Sn₅Cu₃Au₃Pd in Cm by r2SCAN -> D(E) averaged from about 0.4 eV below to about 0.4 eV above E_F 0.360 states/eV per atom
NbNi3 in P63/mmc by HSE06 -> D(E) averaged from about 0.4 eV below to about 0.4 eV above E_F 0.337 states/eV per atom, Voigt–Reuss–Hill shear modulus 101.9 GPa, Young's modulus (Voigt–Reuss–Hill average) 266.5 GPa, elastic tensor component C11 409.9 GPa, elastic tensor component C12 156.6 GPa, elastic tensor component C13 138.6 GPa
In₃AgAu₂YCa₂ in Cm by PBEsol -> D(E) averaged from about 0.4 eV below to about 0.4 eV above E_F 0.500 states/eV per atom
Zr₃C₂S in P6₃/mmc by r2SCAN+SOC -> D(E) averaged from about 0.4 eV below to about 0.4 eV above E_F 0.207 states/eV per atom
Rh2ZnIn2 in P4/mbm by mBEEF -> D(E) averaged from about 0.4 eV below to about 0.4 eV above E_F 0.397 states/eV per atom
Al₅In in P4/mmm, neutral In antisite on the Al site (In(Al)) (site 3 of 3), supercell of 54 atoms by HSE06 (remark: doubtful) -> D(E) averaged from about 0.4 eV below to about 0.4 eV above E_F 0.341 states/eV per atom
Pt₂Ir in P3̄m1 by HSE06 -> D(E) averaged from about 0.4 eV below to about 0.4 eV above E_F 1.023 states/eV per atom
Zn₃PdY₃Si₂ in P31m, neutral Zn vacancy defect (Vac(Zn)), supercell of 27 atoms by r2SCAN+D3(BJ) -> D(E) averaged from about 0.4 eV below to about 0.4 eV above E_F 0.394 states/eV per atom
Hf3Ti3CoSb2 in P-62m by HSE12s -> D(E) averaged from about 0.4 eV below to about 0.4 eV above E_F 0.585 states/eV per atom
Ni₄Ti₂ZrSi₄ in Immm by r2SCAN -> D(E) averaged from about 0.4 eV below to about 0.4 eV above E_F 0.476 states/eV per atom, mixing energy relative to Ti₃Ni₄Si₄ and Zr₃Ni₄Si₄ in the Immm structure -23.05 meV per atom
Al₆Pt₂CaSr in Amm2 by BLYP -> D(E) averaged from about 0.4 eV below to about 0.4 eV above E_F 0.468 states/eV per atom, mixing energy relative to SrPtAl₃ and CaPtAl₃ in the I4mm structure 2.854 meV per atom
Ti₄MgO₈ in I4̄m2 by PBEsol (remark: doubtful: the average over energy may be far from the value at the Fermi level itself, and can even change the other way) -> D(E) averaged from about 0.4 eV below to about 0.4 eV above E_F 0.358 states/eV per atom